Crystal & Symmetry & System & Functional & Remark & Result \\
\hline
Heusler VMn2Al & Fm-3m & Ga substituting for Al, 1 in 8 & DFT-PBEsol & doubtful & lattice constant a 5.741 Å; average distance from the impurity site to the 8 nearest atoms 2.491 Å; volume change per atom -0.089 % \\
ZnGePAs & R3m & Al substituting for Zn, 1 in 7 & DFT-PBE & - & lattice constant a 4.013 Å; cell parameter along the c axis 19.27 Å; average distance from the impurity site to the 4 nearest atoms 2.428 Å; volume change per atom 0.523 % \\
thorium diantimonide & Cmme & As on the Sb site (5-fold site), +1.5% (110) epitaxial strain, dopant fraction 1/16 & DFT-PBEsol & - & lattice constant a 6.097 Å; unit-cell parameter b 6.267 Å; cell parameter along the c axis 9.134 Å; average distance from the impurity site to the 5 nearest atoms 3.122 Å; volume change per atom -0.636 % \\
KLaTi$_2$O$_6$ & Cm & - & DFT-PBE & - & lattice constant a 5.606 Å; unit-cell parameter b 5.585 Å; cell parameter along the c axis 7.856 Å \\